Simulation summary

Q: What does r2SCAN meta-GGA give for NbWRe (space group Cmmm) (1 + 1 superlattice)?
A: The mean distance from Nb to its 8 nearest neighbours is 2.768 Å.